Within GGA-PBEsol, PbSi3CGe3 (Pmm2) is found to have a V/N of 20.2 Å^3/atom. Within LDA, BAl3Sb4 (R3m) (at p = 1 GPa) is found to have a V/N of 25.6 Å^3/atom. Within r²SCAN, RbInO2 (R3m) is found to have a lowest optical phonon frequency at Γ (imaginary shown as negative) of 75.98 cm^-1, a mean phonon thermal conductivity κph at a temperature of 300 K of 9.139 W/mK, a κL perpendicular to c at 300 K of 10.94 W/mK, a lattice contribution to the c-axis thermal conductivity at 300 K of 5.531 W/mK and a directionally averaged lattice thermal conductivity at 300 K without isotope scattering of 9.219 W/mK. Within r²SCAN, Al6P5As (C222) (under uniaxial strain of +1.6% in the [010] direction) is found to have a V/N of 21.0 Å^3/atom. Within evGW0@r2SCAN, CaZn3SeTe3 (R3m) is found to have a calculated energy gap of 2.66 eV. Within r²SCAN, Ni2AuZn (Cmmm) is found to have a free-carrier plasma energy averaged over all directions of 4.848 eV and a direction-averaged resistivity scaling figure of merit (ρ0λ) of 11.08 10⁻¹⁶ Ω m². VFe4AlSi2 (R-3m) was studied in SevenNet-l3i5 (machine-learned potential), where its lowest optical phonon frequency at Γ (imaginary shown as negative) equals 141.1 cm^-1. Within HISS, RhBiSe (P213) is found to have a V/N of 20.7 Å^3/atom. CaGeF4 (Amm2) was studied in PET-MAD-S 1.6 (machine-learned potential), where its heat of formation equals -3.14 eV atom⁻¹. ZrPdSn (P63mc) was studied in r²SCAN, where its theoretical density equals 8.618 g/cc, its nearest-neighbor distance averaged over all atoms equals 2.740 Å, its lattice parameter along the a axis equals 4.503 Å, its c-axis lattice parameter equals 6.942 Å and its shortest Pd–X distance (X any atom) equals 2.704 Å. In experiments on ZrPdSn (AgAsMg type, F-43m), the density is 8.32 g/cm³ (powder, X-ray density). La2ZnAl3 (R-3m) was studied in LDA (remark: without LO-TO splitting), where its maximum zone-center phonon frequency (no LO-TO splitting) equals 322 cm^-1. Within r²SCAN, B5N3PAs (Imm2) is found to have a calculated lowest direct bandgap of 0.714 eV.